Simulation summary

bare Cu(111) vs. methylated amorphous SiO<sub>2</sub> standing in for SiOCH, σ(Si-CH<sub>3</sub>) = 2.8 nm⁻², σ(OH) = 1.4 nm⁻², initial uptake of (2,4-dimethylpentadienyl)(ethylcyclopentadienyl)ruthenium with no inhibitor, precursor pressure of 10 Pa by transition-state theory on optB88-vdW//r2SCAN+rVV10 (no better than guessing on published processes) (remark: r2SCAN+rVV10 missed its lab check on sticking probabilities; first steps on ideal surfaces, not a film's selectivity; one patch of a glass that a learned potential made; the limits are for a further step that takes 1 s or no time; the slab may have a lower form; this approach missed its lab check on selectivity; uptake on Cu(111) may be too high; uptake on SiOCH may be too low) => lower limit of log10 of the uptake-rate ratio Cu(111)/SiOCH at 150 °C 1.7, log10(uptake rate on Cu(111) / uptake rate on SiOCH) at 150 °C, upper limit 3.2